Compound  System  Method  Remark  Result
wurtzite Al0.75Sc0.25N with Zn on 8.33% of the cation sites and Hf on 8.33% of the cation sites  stress-free, one quasi-random Al28Sc12Hf4Zn4N48 cell, single domain  DFT-LDA  not checked against measurements  elastic constant C11 298 GPa; elastic constant C12 156 GPa; elastic constant C13 141 GPa; elastic constant C33 186 GPa; elastic constant C44 93 GPa
wurtzite-type AlN with indium on 25% of the cation sites, segregated to every second (0001) plane  Al36In12N48 supercell, cell relaxed to zero stress, no domain walls  r2SCAN+rVV10  not checked against measurements  elastic constant C11 338 GPa; elastic constant C12 129 GPa; elastic constant C13 105 GPa; elastic constant C33 360 GPa; elastic constant C44 91 GPa
wurtzite GaN doped with 8.33% Lu on the cation sites  film orientation (0001), +1% biaxial strain, single quasi-random Ga44Lu4N48 supercell, mono-domain  r2SCAN+rVV10  not checked against measurements  elastic constant C11 316 GPa; elastic constant C12 124 GPa; elastic constant C13 105 GPa; elastic constant C33 323 GPa; elastic constant C44 91 GPa
wurtzite Al0.75Sc0.25N doped with Zr (6.25% of cation sites), charge-compensated by cation vacancies (2.08% of cation sites)  film orientation (0001), +1% biaxial strain, single quasi-random Al32Sc12Zr3N48 supercell, mono-domain  GGA-PBEsol  not checked against measurements  elastic constant C11 279 GPa; elastic constant C12 144 GPa; elastic constant C13 126 GPa; elastic constant C33 170 GPa; elastic constant C44 106 GPa
AlN (wurtzite), Ca content 8.33% and Hf content 8.33% of cation sites  film orientation (0001), +2% biaxial strain, single quasi-random Al40Ca4Hf4N48 supercell, mono-domain  DFT-LDA  not checked against measurements  elastic constant C11 302 GPa; elastic constant C12 125 GPa; elastic constant C13 119 GPa; elastic constant C33 225 GPa; elastic constant C44 107 GPa
vacancy-compensated Sc-doped Pca2₁ Hf0.5Zr0.5O2, Sc on 6.25% of cation sites and vacancies on 1.56% of O sites  one Hf15Zr15Sc2O63 quasi-random supercell as a single-domain (111) film, equibiaxial strain of +1%, Voigt axes set with 1 on the long axis and 3 on the polarization vector counted from the fluorite structure  GGA-PBEsol  not checked against measurements  elastic constant C11 339 GPa; elastic constant C22 370 GPa; elastic constant C33 372 GPa; elastic constant C23 122 GPa; elastic constant C13 102 GPa; elastic constant C12 131 GPa
wurtzite ZnO with In on 12.5% of the cation sites and compensating vacancies on 6.25% of the cation sites  stress-free, one quasi-random Zn39In6O48 cell, single domain  HSE06 hybrid DFT  not checked against measurements  elastic constant C11 175 GPa; elastic constant C12 100 GPa; elastic constant C13 83 GPa; elastic constant C33 157 GPa; elastic constant C44 39 GPa
tin-doped Hf0.5Zr0.5O2 in the polar Pca2_1 phase, Sn on 6.25% of cation sites  one Hf15Zr15Sn2O64 quasi-random supercell as a single-domain (001) film, equibiaxial strain of +2%, Voigt axes set with 1 on the long axis and 3 on the polarization vector counted from the fluorite structure  r2SCAN meta-GGA  not checked against measurements  elastic constant C11 159 GPa; elastic constant C22 358 GPa; elastic constant C33 347 GPa; elastic constant C23 103 GPa; elastic constant C13 31 GPa; elastic constant C12 41 GPa
ZrO2 in the polar orthorhombic Pca2_1 phase  (111) layer strained biaxially by +1%, no domain walls, long axis as 1 and polarization direction as 3, fluorite taken as the nonpolar reference  DFT-LDA  not checked against measurements  elastic constant C11 379 GPa; elastic constant C22 388 GPa; elastic constant C33 373 GPa; elastic constant C23 128 GPa; elastic constant C13 118 GPa; elastic constant C12 151 GPa
wurtzite ZnO doped with 25% Ca on the cation sites  fully relaxed, single Zn36Ca12O48 SQS, single domain  GGA-PBEsol  not checked against measurements  elastic constant C11 168 GPa; elastic constant C12 109 GPa; elastic constant C13 98 GPa; elastic constant C33 134 GPa; elastic constant C44 33 GPa
vacancy-compensated Dy-doped Pca2₁ HfO2, Dy on 18.8% of cation sites and vacancies on 4.69% of O sites  0 GPa, Hf26Dy6O61 quasirandom supercell, single configuration, single domain, 1-axis on the long axis, 3-axis on the polarization vector as defined from cubic fluorite  HSE06 hybrid DFT  not checked against measurements; the polar phase is strongly distorted  elastic constant C11 336 GPa; elastic constant C22 398 GPa; elastic constant C33 397 GPa; elastic constant C23 130 GPa; elastic constant C13 107 GPa; elastic constant C12 119 GPa
O-doped wurtzite AlN with O on 6.25% of anion sites and charge-compensating vacancies on 2.08% of cation sites  (0001) film at 0% biaxial strain, Al47N45O3 cell, single domain  GGA-PBEsol  not checked against measurements  elastic constant C11 361 GPa; elastic constant C12 130 GPa; elastic constant C13 104 GPa; elastic constant C33 335 GPa; elastic constant C44 107 GPa
wurtzite Al0.75Sc0.25N doped with 16.7% Y on the cation sites  film orientation (0001), +1% biaxial strain, single quasi-random Al28Sc12Y8N48 supercell, mono-domain  r2SCAN meta-GGA  not checked against measurements  elastic constant C11 257 GPa; elastic constant C12 135 GPa; elastic constant C13 124 GPa; elastic constant C33 182 GPa; elastic constant C44 97 GPa
polar orthorhombic (Pca21) HfO2 with Y on 12.5% of the cation sites and Nb on 12.5% of the cation sites  0 GPa, Hf24Y4Nb4O64 quasirandom supercell, single configuration, single domain, 1-axis on the long axis, 3-axis on the polarization vector as defined from cubic fluorite  GGA-PBEsol  not checked against measurements  elastic constant C11 345 GPa; elastic constant C22 373 GPa; elastic constant C33 360 GPa; elastic constant C23 124 GPa; elastic constant C13 105 GPa; elastic constant C12 135 GPa
Hf0.5Zr0.5O2 in the polar orthorhombic Pca2_1 phase  one Hf16Zr16O64 quasi-random supercell as a single-domain (101) film, equibiaxial strain of +2%, Voigt axes set with 1 on the long axis and 3 on the polarization vector counted from the fluorite structure  DFT-LDA  not checked against measurements  elastic constant C11 366 GPa; elastic constant C22 407 GPa; elastic constant C33 383 GPa; elastic constant C23 128 GPa; elastic constant C13 111 GPa; elastic constant C12 133 GPa
wurtzite Ga0.75Sc0.25N doped with 2.08% In on the cation sites  fully relaxed, single Ga35Sc12InN48 SQS, single domain  HSE06 hybrid DFT  not checked against measurements  elastic constant C11 304 GPa; elastic constant C12 137 GPa; elastic constant C13 117 GPa; elastic constant C33 272 GPa; elastic constant C44 83 GPa